monoclinic ZrTaSn2S8 in #12 by DFT-PBEsol => density of states within about 0.4 eV of the Fermi level 0.263 states/eV per atom, shear modulus (Hill average) 22.48 GPa, Young's modulus (Hill average) 56.07 GPa, Poisson's ratio (Hill average) 0.247, longitudinal speed of sound in a polycrystal 3.807 km/s, transverse speed of sound in a polycrystal 2.206 km/s
orthorhombic Gd2MnFe2 in #71 by PBEsol+DMFT (remark: 4f levels left out) => calculated band gap 0.00 eV